rutile-type zirconia [P4₂/mnm], under biaxial strain of +2.4% in the (100) plane, other dimensions fixed by AM05 -> calculated bandgap 3.32 eV [observed: ZrO2 (phase not stated): band gap = 5.8 eV (gate oxide)]